Calculated properties

Calculations on the point defect H_i^0 in Ti3NbO8 (Cmmm) (24-atom host supercell) with BLYP yield an electronic DOS in a window of about ±0.4 eV centered on the Fermi energy of 0.411 states/eV per atom.
With rSCAN, we obtain for Mg2Ge2C2SeS (Fmm2) a volume of 17.4 A^3/atom.
Calculations on a (11-20) slab of CdSnSeTe (R3m) (6.5-Å-thick slab) with PBE yield an ionization potential of 4.92 eV.
With PBE+D3(BJ), we obtain for a freestanding sheet of MoSTe (R3m) (2L) (remark: doubtful) an ionization potential of 3.36 eV.